Calculated properties

r²SCAN run on ScIn₂ (1 3 1) (Cmmm) (remark: on (131), with the saddle 0.40 eV below the gas) finished: energy barrier for dissociating gaseous H₂O on the surface (r²SCAN) = 0.00 eV
r²SCAN run on MgZr3N (Pm-3m), (100) surface (remark: on the Zr2N side of (100), with the saddle 0.40 eV below the gas) finished: energy barrier for dissociating gaseous H₂O on the surface (r²SCAN) = 0.00 eV
r²SCAN run on Hf₈N₅ (2 0 1) (P4̄m2) (remark: on the first side of (201), with the saddle 1.24 eV below the gas) finished: energy barrier for dissociating gaseous H₂O on the surface (r²SCAN) = 0.00 eV
r²SCAN run on Ti₅TaN₆ (1 3 1) (C2/m) (remark: on (131), with the saddle 0.37 eV below the gas) finished: energy barrier for dissociating gaseous H₂O on the surface (r²SCAN) = 0.00 eV
r²SCAN run on MoCo (0001) (R3̄m) (remark: on the Mo side of (0001), with the saddle 0.47 eV below the gas) finished: energy barrier for dissociating gaseous H₂O on the surface (r²SCAN) = 0.00 eV
r²SCAN run on Li3Cu8 (P-1), (1-10) surface (remark: on (1−10), with the saddle 0.67 eV below the gas) finished: energy barrier for dissociating gaseous H₂O on the surface (r²SCAN) = 0.00 eV
r²SCAN run on η-Hf3N2 (R-3m), (01-15) surface (remark: on (01−15), with the saddle 0.67 eV below the gas) finished: energy barrier for dissociating gaseous H₂O on the surface (r²SCAN) = 0.00 eV
r²SCAN run on Pd₅B (1 1 0) (P2₁/c) (remark: on (110), O next to B, H to Pd) finished: energy barrier for dissociating gaseous H₂O on the surface (r²SCAN) = 0.20 eV, r2SCAN activation energy for dissociation of adsorbed H₂O = 0.88 eV, ETS(H₂O dissociation, r²SCAN) = 0.197 eV, DFT-r2SCAN energy of side-by-side H₂O dissociation products = -0.75 eV